Computed values

According to r2SCAN+D3(BJ), a (100) slab of PdZrAs₂ (palladium zirconium arsenide) (space group P4/nmm) (5.8 Å thick film) has a work function φ of 4.54 eV. At the r²SCAN level, the (001) surface of Nb2Co7 (space group C2/m) (11.7 Å film) (remark: doubtful) shows a work function φ of 4.72 eV. According to LDA, a (100) slab of intermetallic WMo (~8 Å thick, outermost Mo replaced by Nb) has a work function φ of 4.28 eV. At the GGA-PBEsol level, an intermetallic FeRh₂Al₈(001) slab (space group Immm) (16.0 Å thick film) (remark: not the ground state) shows a work function φ of 4.54 eV. According to r2SCAN+rVV10, an intermetallic MgTaRu₂(110) slab (space group Fm-3m) (8.8 Å thick film) has a work function φ of 4.55 eV. At the r²SCAN level, a (100) slab of ScNi₂P₂ (scandium nickel phosphide) (space group I4/mmm) (7.4 Å thick film) shows a work function φ of 4.27 eV. According to GGA-PBEsol, Sc substituting for Zr (site 1 of 2) in a sheet of Zr4SnSe10 (25% Sc) has a work function φ of 5.97 eV. According to HSE03, a (010) slab of intermetallic HfZr₃Nb (approximately 14 Å thick, indexed in the ordered unit cell, with Ta on the outermost Zr sites) has a work function φ of 4.07 eV. According to r²SCAN, a (11-20) slab of Zr₂InN (zirconium indium nitride) (space group R-3m) (8.1 Å thick film) has a work function φ of 3.39 eV. At the MVS level, an intermetallic MnIr₂Al₄(0001) slab (space group R-3m) (20.1 Å thick film) shows a work function φ of 4.20 eV. According to GGA-PBEsol, a (10-10) film of Mg6La2Ge3 (about 7 Å thick (on the ordered crystal's own axes)) has a work function φ of 3.74 eV. According to rev-vdW-DF2, a (10-10) slab of dimagnesium silicide (Mg₂Si) (space group P-62m) (6.1 Å thick film) has a work function φ of 4.08 eV.